BaSe2Te [P4mm], substitutional Bi impurity at the Se site, 6.25% Bi substitution / DFT-r2SCAN (remark: doubtful) / density of states N(E) averaged over approximately E_F ± 0.4 eV 0.251 states/eV per atom
Al5S8Zn [I-4m2], neutral Zn-on-S antisite defect (next to 3 Al and 1 Zn), periodic cell with 28 atoms / DFT (LDA) / density of states N(E) averaged over approximately E_F ± 0.4 eV 0.190 states/eV per atom
Pd3AgCu2 [P4/mmm] / DFT-r2SCAN / density of states N(E) averaged over approximately E_F ± 0.4 eV 0.944 states/eV per atom
TiMo3Se3Te5 [P1] / HSEsol (remark: doubtful: the average over energy may be far from the value at the Fermi level itself, and can even change the other way) / density of states N(E) averaged over approximately E_F ± 0.4 eV 0.299 states/eV per atom
O6Pt2RhZn [Cmmm], substitutional N impurity at the O site (4-fold site), 1 of 18 replaced / DFT-PBEsol / density of states N(E) averaged over approximately E_F ± 0.4 eV 0.331 states/eV per atom / spin polarization near the Fermi level -20.30 % / net spin magnetic moment per cell 2.219 μB / largest atomic spin magnetic moment 0.353 μB
Cu3Nb2O8 [P-1], substitutional vanadium impurity at the Nb site, 1 of 4 replaced / DFT-r2SCAN (remark: not the ground state) / density of states N(E) averaged over approximately E_F ± 0.4 eV 0.063 states/eV per atom / spin polarization near the Fermi level -33.33 % / net spin magnetic moment per cell 6 μB / largest atomic spin magnetic moment 0.678 μB
N6Ti4VZr [P1] / DFT-r2SCAN / density of states N(E) averaged over approximately E_F ± 0.4 eV 0.431 states/eV per atom
In9MgY2 [P4/mmm], neutral Y vacancy defect, periodic cell with 24 atoms / r²SCAN+SOC / density of states N(E) averaged over approximately E_F ± 0.4 eV 0.436 states/eV per atom